Simulation summary

tetragonal Cs2 F3 K1 [I4/mmm, tetragonal]
functional: PBEsol
enthalpy of formation: -2.4 eV per atom

tetragonal Ca1 Ir2 Nb2 [I4/mmm, tetragonal]
functional: r²SCAN-L
enthalpy of formation: -0.5 eV per atom

orthorhombic ordered YAgZn0.5Hg0.5Ga2 [C222, orthorhombic]
functional: PBEsol
enthalpy of formation: -0.4 eV per atom

orthorhombic ordered MoAs0.5P0.5 [Imm2, orthorhombic]
functional: r²SCAN
enthalpy of formation: -0.4 eV per atom

monoclinic Bi2 F1 O4 Sc1 [C2/m, monoclinic]
functional: BEEF-vdW
enthalpy of formation: -2.2 eV per atom

tetragonal ordered TiVGe0.5Si0.5 [P4mm, tetragonal]
functional: rev-vdW-DF2
remark: doubtful: it includes the strain energy of another functional's geometry
enthalpy of formation: -0.6 eV per atom

CaZn4 [I4/mmm]
functional: HSE06
enthalpy of formation: -0.2 eV per atom

monoclinic Bi2 Cu1 O6 Re1 [C2/m, monoclinic]
functional: PBEsol
enthalpy of formation: -1.1 eV per atom

orthorhombic Al1 Bi1 O3 [Amm2, orthorhombic]
functional: SevenNet-l3i5+D3(BJ) (machine-learned potential)
enthalpy of formation: -2.2 eV per atom

rhombohedral Ag1 Ga1 Hg2 [R3m, rhombohedral]
functional: optB88-vdW
remark: doubtful: it includes the strain energy of another functional's geometry
enthalpy of formation: 0.1 eV per atom

Y3N2 [R-3m]
functional: r²SCAN+SOC
remark: doubtful: it includes the strain energy of another functional's geometry
enthalpy of formation: -1.5 eV per atom

cubic Au1 Cu1 Sn1 [F-43m, cubic]
functional: RPA@r²SCAN
enthalpy of formation: 0.0 eV per atom